{"formula": "IrRuSrB2", "sg": "I-4m2", "xc": "r2SCAN", "width of hyperbolic range [eV]": 0.09, "mean interband ε2 from 800 to 2500 nm": 3.9}
{"formula": "ZrNi2Rh", "sg": "P4/mmm", "xc": "r2SCAN", "interband ε2 (3 eV)": 26, "interband ε2 (5 eV)": 11}
{"formula": "ZnAgCa", "sg": "Pnma", "xc": "r2SCAN", "permittivity at 633 nm (ε1)": -13, "permittivity at 633 nm (ε2)": 16}
{"formula": "sodium europium molybdate", "sg": "I-4", "xc": "r2SCAN", "magnetisation [T]": 0.45}
{"formula": "Rh6SrSiSb3", "sg": "P-6m2", "xc": "r2SCAN", "volume [Å³/atom]": 17}
{"formula": "Sn12Ni4Ca", "sg": "Im-3", "case": "Mössbauer hyperfine parameters of 119Sn", "xc": "r2SCAN", "isomer shift against CaSnO3 or SnO2 (Sn) [mm/s]": 2.25, "quadrupole splitting (Sn) [mm/s]": 1.23, "field gradient Vzz (Sn) [×10²¹ V/m²]": -14.0, "field gradient's asymmetry (Sn)": 0.62}
{"formula": "SiP2S6", "sg": "R3", "xc": "r2SCAN with spin–orbit coupling", "r2SCAN gap with the coupling [eV]": 1.95}
{"formula": "NbTaCoO6", "sg": "P4_2nm", "xc": "r2SCAN+U", "field gradient Vzz (Co) [×10²¹ V/m²]": -9.13, "field gradient's asymmetry (Co)": 0.19, "quadrupole coupling size (Co) [MHz]": 92.7, "highest NQR line (Co) [MHz]": 19.8, "field gradient Vzz (Ta) [×10²¹ V/m²]": 7.67, "field gradient's asymmetry (Ta)": 0.89}